Calculated properties

clean Mo(110), reaction [C4H9O3P]H* + Hf(NMe2)4 → [C4H9O3P]Hf(NMe2)3* + HNMe2 (Hf(NMe2)4 = tetrakis(dimethylamido)hafnium) at a full inhibitor layer of butylphosphonic acid (bound by BuPO3H2 → PC4H10O3* + ½ H2; 5.9 per nm²), less one molecule per cell,, supercell area of 1.54 nm²
functional: r2SCAN+rVV10
remark: not checked against measurements; a structure isn't fully relaxed; from a constrained structure, not a true saddle; the reference layer relaxed to a lower form
transition-state energy relative to the separated reactants: 3.63 eV
barrier height measured from the adsorbed state: 4.27 eV

diamond cubic Si, gold interstitial (Au<sub>i</sub>), charge 0, spin 1/2, about Td symmetry, nucleus: Si with 4 Si at 2.36 Å, 7.08 Å from the atom with the most spin, mean of 4 alike
functional: HSE06 hybrid DFT
remark: this charge is never the stable one; probably depends on the cell's size; rough, as it's sensitive to the k-mesh; the isotropic part lacks core polarization
²⁹Si A-tensor principal component of least magnitude: -4.64 MHz
intermediate-magnitude principal value of the ²⁹Si hyperfine tensor: -4.64 MHz
largest-magnitude principal value of the ²⁹Si hyperfine tensor: -4.70 MHz

rearranged form of amorphous SiO2 with F, one impact of a neutral 15 eV Ar atom, incident along the normal, aimed at a point 0.1 Å from the middle of the widest gap between the top atoms, on a line that passes 1.84 Å from F 0.5 Å below the top and 1.56 Å from O 1.2 Å below the top, slab at 0 K, depths below the host's highest atom, negative above it
functional: r2SCAN molecular dynamics
remark: the total energy wasn't well conserved; one trajectory, not a mean; a learned potential made the glass
slab KE at t = 522.5 fs: 3.25 eV
slab KE at t = 564.5 fs: 2.53 eV
slab KE at t = 606.5 fs: 2.36 eV

pair of neutral Ti and Cs atoms in vacuum, lowest electronic state found, relative to the separated-atom limit
functional: scalar-relativistic MP2
remark: not checked against measurements
V(r = 0.9 Å): 274.9 eV
V(r = 1 Å): 185.0 eV
V(r = 1.1 Å): 123.3 eV
V(r = 1.2 Å): 83.71 eV
V(r = 1.3 Å): 57.37 eV
V(r = 1.4 Å): 39.81 eV

cubic Y<sub>2</sub>O<sub>3</sub>, cerium at the yttrium position (CeY), Wyckoff 8a site, 6-fold coordinated by O, mean neighbour distance 2.28 Å
functional: DD-RSH-CAM
remark: less sure for a partly filled d or f shell; the carriers may be the host's own; a charge may not be stable; the host's gap may be too wide; not checked against measurements
transition level ε(-/0) measured from the VBM: 6.40 eV
transition level ε(-/0) measured down from the CBM: 0.68 eV

tetragonal (P42/nmc) ZrO2 with Gd on 6.25% of the cation sites and compensating vacancies on 1.56% of the O sites, clamped to the polar phase's (001) plane at -2% biaxial strain, in its own lowest orientation, one quasi-random Zr30Gd2O63 cell
functional: r2SCAN meta-GGA
remark: not checked against measurements
ε<sub>∞</sub> (mean): 5.04

wurtzite ZnO (#186), aluminum–vacancy defect pair (AlZn–VZn), charge -1, atom: O with 3 Zn at 1.88 to 1.89 Å, 2.2 Å from the defect
functional: r2SCAN ΔSCF
remark: such values missed their lab check
O 1s core-level shift relative to the perfect crystal: -1.51 eV
initial-state contribution to the O 1s core-level shift relative to the perfect crystal: -1.56 eV
final-state contribution to the O 1s core-level shift relative to the perfect crystal: 0.05 eV

free-standing (001) slab of polar orthorhombic (Pca21) HfO<sub>2</sub> with 6 cation layers, polar axis [001], (1×2) surface cell of 52 Å² with 3 × (OH⁻ adsorbed on the P+ surface, H⁺ on the P− surface)
functional: r2SCAN+rVV10
remark: not checked against measurements; includes the effect of the field from its faces' net charge; rough, as the bare film leaves this phase
reaction energy relative to the bare film per pair of charges added to the surfaces, with uptake of H<sub>2</sub>O (negative if favorable): -1.822 eV

Ni<sub>3</sub>Al intermetallic (#221), F bound to the Al vacancy, F with 1 Al and 2 Ni neighbors, one Ni leaving its site to form the antisite Ni_Al
functional: r2SCAN meta-GGA
remark: run without spin, though r2SCAN would give the crystal moments
closest F-Al contact: 1.85 Å
closest F-Ni contact: 2.12 Å
distance from F to the nearest ideal Ni lattice site (vacant): 0.78 Å

4H-SiC, gold at the silicon position (AuSi), hexagonal Si site, spin moment 2 μB in charge state -1 and 1 μB in charge state -2
functional: HISS
remark: such values missed their lab check
vertical photoluminescence energy for electron capture at charge -1: 0.95 eV
vertical photoionization energy for electron emission from charge state -2: 1.54 eV
vertical emission energy for radiative hole capture at charge state -2: 2.14 eV
vertical optical transition energy for hole ionization at q = -1: 2.73 eV

the aqueous cleavage of the Ga-O bond of Ga(OH)2(H2O)-OGa(OH)2(H2O) (a cluster model of Ga2O3) by H3PO4, 3 further explicit waters, etchant at 1 mol/L, a path on which the metal first binds the new group
functional: PBE0-D3(BJ)/SMD//B3LYP-D4
remark: this method missed its lab check; includes the metal's uptake of water; the metal may hold too few waters; forms with a further bridge, which can be much lower, were left out
Gibbs free energy of the reactant complex relative to the separated reactants at 25 °C: -18.8 kJ mol⁻¹
ΔG<sub>TS1</sub> relative to the sum of the isolated reactants (Ga–O bond making, T = 25 °C): -1.5 kJ mol⁻¹
ΔG(separated reactants → intermediate) at 25 °C, with the bond still intact and a new ligand other than water on the metal: -45.6 kJ mol⁻¹
Gibbs energy at 25 °C of the second transition state, where the gallium–oxygen bond breaks, referenced to infinitely separated reactants: -17.8 kJ mol⁻¹
product-complex free energy at 25 °C, referenced to the free reactants: -37.4 kJ mol⁻¹

amorphous HfO2 on amorphous InGa3Zn2O8, model's 2 O atoms bonded to three Zn and one Ga in the amorphous InGa3Zn2O8 in a stack
functional: PBEsol on HSE06 geometries
remark: atoms' shifts narrowly missed their lab check; one small model of the interface
mean initial-state ΔBE(O 1s) relative to the a-InGa<sub>3</sub>Zn<sub>2</sub>O<sub>8</sub> interior average: 0.10 eV
lowest initial-state O 1s BE shift with respect to the average line position inside the a-InGa<sub>3</sub>Zn<sub>2</sub>O<sub>8</sub>: 0.01 eV
highest initial-state O 1s binding energy shift with respect to the average inside the a-InGa<sub>3</sub>Zn<sub>2</sub>O<sub>8</sub>: 0.19 eV